Computed values

Task: estimate the BLYP+D3(BJ) result for In3AuO6 (P-1) (at 2 GPa).
Answer: effective mass of electrons 0.21 m0

Task: estimate the r²SCAN+D3(BJ) result for Al2Se3S2 (Cm) (+2% uniaxial strain along [010], other dimensions held).
Answer: effective mass of electrons 0.66 m0

As measured, CaO (phase not stated) at ambient pressure has an electron mass of 0.5 m_e (700 K, Hall mobility).
Q: What does WC give for calcium oxide (Pm-3m, cubic) (P = 6 GPa) (remark: doubtful: the pseudopotential, basis or grid may have caused an error)?
A: The effective mass of electrons is 0.53 m0.

Task: estimate the HSE06 result for Al4Ga2AsP5 (P3m1, trigonal).
Answer: effective mass of electrons 0.33 m0

Q: What does LDA give for alpha-lithium nitride ((0001)-plane biaxial strain: -1.2%)?
A: The effective mass of electrons is 0.36 m0.

Task: estimate the r²SCAN result for In2Al3AgSe8 (P-4, tetragonal).
Answer: effective mass of electrons 0.21 m0

Q: What does LDA give for CdGaInO4 (R3m, rhombohedral)?
A: The effective mass of electrons is 0.15 m0.

Task: estimate the TASK result for ZnLiNaSe2 (P3m1, trigonal).
Answer: effective mass of electrons 0.22 m0

Q: What does rVV10 give for C6H12Cl2HgN4Se3 (P-1, triclinic) (remark: doubtful: it relaxed to a cell whose proportions differ from the given one's by over 8%)?
A: The effective mass of electrons is 1.13 m0.

Task: estimate the GGA-PBEsol result for MoLa2O6 (I-42m, tetragonal) (P = 6 GPa) (remark: doubtful).
Answer: effective mass of electrons 1.15 m0

Task: estimate the GGA-PBEsol result for W3MoPb6O18 (R3, rhombohedral) (constrained to the Ba6MoW3O18 lattice) (remark: doubtful).
Answer: effective mass of electrons 5.66 m0

Q: What does r²SCAN+D3(BJ) give for GeH3Br (Cmc21, orthorhombic)?
A: The effective mass of electrons is 0.52 m0.

Task: estimate the GGA-PBEsol result for As2SeOBr2 (Pm, monoclinic).
Answer: effective mass of electrons 0.47 m0

Q: What does r²SCAN+D3(BJ) give for ScBr2I (C2/m, monoclinic) ((001) in-plane biaxial strain of +2.4%, no out-of-plane cell relaxation) (remark: doubtful)?
A: The effective mass of electrons is 1.55 m0.

Task: estimate the HSE06 result for InAuGeSe2S2 (C2, monoclinic) (uniaxial strain ε = +1.6% along [100]).
Answer: effective mass of electrons 0.17 m0

Q: What does GGA-PBEsol give for CsRbSb2O5 (P1)?
A: The effective mass of electrons is 1.81 m0.

Q: What does N12 give for NaZn2AlSe4 (Ama2)?
A: The effective mass of electrons is 0.14 m0.

Q: What does GGA-PBEsol give for Na2AuGaF6 (C2/m) (+1% biaxial strain in the (100) plane)?
A: The effective mass of electrons is 0.83 m0.

Task: estimate the GGA-PBEsol result for TiCa2O4 (P4122, tetragonal) (uniaxial strain ε = +1.5% along [001]).
Answer: effective mass of electrons 1.33 m0

Q: What does HSE12 give for GaIrNbLi (F-43m, cubic)?
A: The effective mass of electrons is 0.32 m0.

Task: estimate the HSE12 result for C8H18N2Te4 (C2/m, monoclinic).
Answer: effective mass of electrons 1.16 m0

Q: What does rVV10 give for C4H6O2 (Fdd2)?
A: The effective mass of electrons is 1.66 m0.

Q: What does r²SCAN give for Al3InSbAs3 (P3m1, trigonal) ((0001)-plane biaxial strain: -2%)?
A: The effective mass of electrons is 0.11 m0.

Q: What does N12-SX give for Li3AcBi2 (P-3m1)?
A: The effective mass of electrons is 0.22 m0.

Task: estimate the r²SCAN result for Pd2Ba2TeSeO12 (C2, monoclinic) (constrained to the Ca2Pd2TeSeO12 lattice).
Answer: effective mass of electrons 1.50 m0

Task: estimate the v2-sregTM result for Hg2Mg3S4Se (I-4m2, tetragonal).
Answer: effective mass of electrons 0.18 m0

Task: estimate the r²SCAN result for In2MnZnF6 (Fm-3m).
Answer: effective mass of electrons 0.43 m0

Q: What does r²SCAN give for Zn2BeMgO4 (I-42m, tetragonal)?
A: The effective mass of electrons is 0.32 m0.

Task: estimate the GGA-PBEsol result for AlIn4P4Sb (Imm2, orthorhombic) (P = 1 GPa).
Answer: effective mass of electrons 0.06 m0

Task: estimate the GGA-PBEsol result for ScGaN2 (P-3m1) (on the lattice of InGaN2).
Answer: effective mass of electrons 0.28 m0

Q: What does r²SCAN give for PbLaAlS4 (P21/m) (on the lattice of BaLaAlS4) (remark: doubtful)?
A: The effective mass of electrons is 1.17 m0.

Task: estimate the r²SCAN+D3(BJ) result for C12H16NiO2S8 (P-1, triclinic) (remark: doubtful).
Answer: effective mass of electrons 2.47 m0